compound & symmetry & system & method & remark & result \\
\hline
the reaction Ti(N(CH3)2)2Cl2* → Ti(N(CH3)2)Cl2* + N(CH3)2* on Si-terminated C54-TiSi2(111) precovered with 17.6 Ti per nm² & - & 1.36 nm² cell & rev-vdW-DF2 & the program warned about an electronic state & dTS(Ti-N), breaking bond 2.93 Å; magnitude of the TS imaginary frequency with the slab atoms held fixed 70 cm^-1; net Bader charge on the adsorbate in the activated complex -1.93 e; change in forward activation energy on including zero-point energy -0.04 eV \\
θ-Al2O3 & C2/m & F on O's site next to F on O's site, charge +1, spin 1/2, on the O site with 3 Al at a mean 1.83 Å and the O site with 3 Al at a mean 1.79 Å, about C1 symmetry, nucleus: O with 4 Al at 1.76 to 1.98 Å, 1.76 Å from the atom with the most spin & DFT-HSE06 & this charge is never the stable one & Fermi contact hyperfine coupling a_iso of ¹⁷O -58.3 MHz; anisotropic ¹⁷O hyperfine coupling constant b (A∥ = a + 2b) -6.57 MHz; ¹⁷O CQ -0.68 MHz; electric field gradient asymmetry parameter 0.59; net spin within the atom's Voronoi cell 0.047 electrons; net s-electron spin within the atom's projector augmented-wave sphere 0.006 electrons \\
dissociation of adsorbed SiCl₄ into adsorbed SiCl₃ and Cl on the N-covered, Si-terminated Mo₃Si(110) surface (11.8 N nm⁻²) & - & in-plane cell area 1.35 nm² & RPBE//rev-vdW-DF2 & the layer has a lower arrangement that the search missed; the surface itself rearranges; counts from the reactant's rearranged layer; may include a further rebuilding of the surface; the clean surface's value is doubtful & change in transition-state energy from the clean surface, with both energies relative to the gas 0.05 eV \\
Al & No. 225 & random substitution of aluminum by tantalum, 12.0 defects per 100 lattice sites & r²SCAN on PBEsol geometries & - & density of states at the Fermi level 0.42 states/(eV atom) \\